DFT results

According to r2SCAN+rVV10, a rearranged form of fluorinated α-Al2O3(1-102), with terminal F and bridging F, after adsorbing 6.6 HF per nm² (1.22 nm² cell) (remark: a rebuilt layer, which a real surface needn't reach; from a provisional projection) has a mean ICOHP of the intact back bonds to Al before the modification (surface F bonded to 1 H of the added atoms) of -4.55 eV and a mean ICOHP of the intact back bonds to Al after the modification (surface F bonded to 1 H of the added atoms) of -6.17 eV.

At the r2SCAN+rVV10 level, initially bare Al(100), after adsorbing 3.1 I per nm² (1.27 nm² cell) (remark: a rebuilt layer, which a real surface needn't reach; from a provisional projection) shows a mean ICOHP of the intact back bonds to Al before the modification (surface Al bonded to 1 I of the added atoms) of -2.01 eV and a mean ICOHP of the intact back bonds to Al after the modification (surface Al bonded to 1 I of the added atoms) of -2.04 eV.